{"formula": "amorphous SiO2/HfO2 gate stack with TaO_x dipole layer", "xc": "r2SCAN", "remark": "a learned potential made the glass", "threshold shift [V]": -0.119, "added thickness [Å]": 3.31, "energy per cation from its crystalline oxide [eV]": 0.171}